Calculated properties

| Compound | Symmetry | Case | Method | Remark | Result |
|---|---|---|---|---|---|
| Ni2Al3 | P-3m1 | dissolved Rh, rich limits set by the pure elements or spontaneous vacancies, ignoring other compounds | r²SCAN | this method missed its lab check; this route is in doubt | activation energy for Al-vacancy-mediated diffusion at equilibrium under Ni-rich conditions, referenced to the most stable site 3.92 eV; Al-rich equilibrium activation enthalpy of diffusion via V_Al, with its most stable site as the zero of energy 7.65 eV |
| Al1 Sc1 | Pm-3m, no. 221 | Si dissolved, rich limits set by the pure elements or spontaneous vacancies, ignoring other compounds | optB86b-vdW on r2SCAN geometries | the same calculation in r2SCAN missed its lab check; this route is in doubt | activation energy for Al-vacancy-mediated diffusion at equilibrium under Sc-rich conditions, referenced to the most stable site 2.75 eV; Al-rich equilibrium activation enthalpy of diffusion via V_Al, with its most stable site as the zero of energy 3.70 eV |
| Al2 Au1 | Fm-3m, no. 225 | Sn dissolved, rich limits set by the pure elements or spontaneous vacancies, ignoring other compounds | r²SCAN | this method missed its lab check | activation energy for Al-vacancy-mediated diffusion at equilibrium under Au-rich conditions, referenced to the most stable site 1.97 eV; Al-rich equilibrium activation enthalpy of diffusion via V_Al, with its most stable site as the zero of energy 3.04 eV |
| Al3 Nb1 | I4/mmm, no. 139 | W dissolved, rich limits set by the pure elements or spontaneous vacancies, ignoring other compounds | PBEsol on r2SCAN geometries | the same calculation in r2SCAN missed its lab check; this route is in doubt | activation energy for Al-vacancy-mediated diffusion at equilibrium under Nb-rich conditions, referenced to the most stable site 2.98 eV; Al-rich equilibrium activation enthalpy of diffusion via V_Al, with its most stable site as the zero of energy 5.81 eV |
| Al1 Rh1 | Pm-3m, no. 221 | Pd dissolved, rich limits set by the pure elements or spontaneous vacancies, ignoring other compounds | optB86b-vdW on r2SCAN geometries | the same calculation in r2SCAN missed its lab check; may not be converged with the cell's size; this route is in doubt | activation energy for Al-vacancy-mediated diffusion at equilibrium under Rh-rich conditions, referenced to the most stable site 3.04 eV; Al-rich equilibrium activation enthalpy of diffusion via V_Al, with its most stable site as the zero of energy 7.37 eV |
| Al3 Ru2 | I4/mmm, no. 139 | Ca dissolved, rich limits set by the pure elements or spontaneous vacancies, ignoring other compounds | r²SCAN | this method missed its lab check; this route is in doubt | activation energy for Al-vacancy-mediated diffusion at equilibrium under Ru-rich conditions, referenced to the most stable site 3.10 eV; Al-rich equilibrium activation enthalpy of diffusion via V_Al, with its most stable site as the zero of energy 5.65 eV |